ThTe2 (space group I41/amd) by r2SCAN+rVV10 -> density ρ 6.32 g/cm^3, E_coh 5.05 eV atom⁻¹
CsAgP2 (space group C2/m) by r2SCAN+rVV10 -> density ρ 4.46 g/cm^3, ΔE vs. competing phases 224 meV/atom, E_coh 2.97 eV atom⁻¹
Rb2CaPbO4 (space group C2/m) by r2SCAN -> density ρ 5.96 g/cm^3, ΔE vs. competing phases 8 meV/atom, E_coh 4.03 eV atom⁻¹
V3Re5 (space group Cmmm) by PBE -> density ρ 15.74 g/cm^3, ΔE vs. competing phases 51 meV/atom, E_coh 7.13 eV atom⁻¹, DOS at E_F 0.84 per eV per atom
BaAgSn (space group P-6m2) by r2SCAN -> density ρ 6.51 g/cm^3, E_coh 3.26 eV atom⁻¹, DOS at E_F 0.23 per eV per atom
H6Si2O (space group Cmc2_1) by r2SCAN+D4 -> density ρ 1.01 g/cm^3, ΔE vs. competing phases 66 meV/atom
BaLaCo2O5 (space group Pmma) by r2SCAN+U -> density ρ 6.44 g/cm^3, ΔE vs. competing phases 2 meV/atom
NaLiSb2O4 (space group P-1) by r2SCAN -> density ρ 4.22 g/cm^3, E_coh 4.04 eV atom⁻¹
Ra2BaAsAt3 (space group Pmmm) by r2SCAN -> density ρ 5.88 g/cm^3
SrLaFe2O6 (space group C2) by r2SCAN -> density ρ 6.19 g/cm^3, ΔE vs. competing phases 9 meV/atom, E_coh 5.74 eV atom⁻¹, DOS at E_F 0.14 per eV per atom
(SF2)(SOF2) (space group P1) by r2SCAN+D4 -> density ρ 2.20 g/cm^3, ΔE vs. competing phases 181 meV/atom
Ba2Mn3P2O2 (space group I4/mmm) by r2SCAN+rVV10 -> density ρ 5.36 g/cm^3, ΔE vs. competing phases -1 meV/atom, E_coh 4.77 eV atom⁻¹, DOS at E_F 0.30 per eV per atom
Ba2HoAuO6 (space group Fm-3m) by PBE -> density ρ 8.11 g/cm^3, ΔE vs. competing phases 11 meV/atom
La2O2S (space group Pnnm) by r2SCAN -> density ρ 5.71 g/cm^3, E_coh 6.68 eV atom⁻¹ [lab value: La2O2S (hexagonal, P-3m1): density 5.81 g/cm³]
NbV4O5 (space group I4/m) by r2SCAN+U -> density ρ 5.61 g/cm^3
KNiCl3 (space group Pnma) by r2SCAN+U -> density ρ 3.04 g/cm^3, ΔE vs. competing phases 38 meV/atom
LiMnN2 (space group I-42d) by r2SCAN -> density ρ 3.50 g/cm^3, E_coh 4.00 eV atom⁻¹, DOS at E_F 0.24 per eV per atom
KNaNbOF5 (space group P4/nmm) by r2SCAN+rVV10 -> density ρ 3.02 g/cm^3, ΔE vs. competing phases 17 meV/atom, E_coh 5.04 eV atom⁻¹
Mg3Ni3MnO8 (space group R-3m) by r2SCAN+U -> density ρ 4.92 g/cm^3, ΔE vs. competing phases 4 meV/atom
MgThN2 (space group R-3m) by r2SCAN -> density ρ 7.84 g/cm^3, ΔE vs. competing phases 85 meV/atom
Y2Co11Ni6 (space group R-3m) by r2SCAN -> density ρ 8.26 g/cm^3, ΔE vs. competing phases 9 meV/atom, E_coh 4.78 eV atom⁻¹, DOS at E_F 0.68 per eV per atom
Hf5Sn2Te2S10 (space group C2/m), no spin by r2SCAN+rVV10 -> density ρ 5.89 g/cm^3, E_coh 5.43 eV atom⁻¹
CsCoO2 (space group Pna21) by r2SCAN+U -> density ρ 5.15 g/cm^3, ΔE vs. competing phases 24 meV/atom
Li2GaVO4 (space group I-4m2) by r2SCAN -> density ρ 4.73 g/cm^3, E_coh 5.07 eV atom⁻¹, DOS at E_F 0.253 per eV per atom